Computed values

Task: estimate the r2SCAN on r2SCAN+rVV10 geometries result for a surface Al atom (bonded to 6 Ni and 4 Al, and to O of the adsorbate; level with the adsorbate-free surface's top heavy atom; one of 2 alike) beside reacted H2O2 (split into 2 × OH (on Al and Ni)) on bare NiAl(110) (coverage 1.08 per nm²) (remark: other products may be lower).
Answer: ground-state Bader charge of Al 1.74 e and Bader charge of Al with the core hole (hole charge included) 0.37 e

Q: What does DFT (r2SCAN) give for an H that isn't a hydroxyl's at interstitial H (charge 0; with a neutral H atom or a hole on O) in amorphous oxide of In and Zn in the atomic ratio 1:1 (remark: a learned potential made the glass; such forms are almost never the stable ones; most sites ionize in HSE06)?
A: The site-averaged isotropic hyperfine constant of ¹H (10 sites) is 671 MHz, the ¹H isotropic hyperfine coupling a$_{iso}$ (lowest of 10 sites) is 454 MHz, the max. a$_{iso}$(¹H) over 10 sites is 811 MHz and the 1σ scatter of the ¹H Fermi contact coupling over 10 sites is 125 MHz.